| Crystal | Symmetry | Case | Method | Remark | Result |
|---|---|---|---|---|---|
| LuN2Ta | P63/mmc, No. 194 | - | MS2 | doubtful: the cell isn't fully relaxed | density of states within about 0.2 eV of the Fermi energy 0.020 states/eV per atom |
| Hf2OZr | Cc, No. 9 | +0.5% biaxial strain parallel to (001) | HISS | - | volume 17.5 Å3/atom |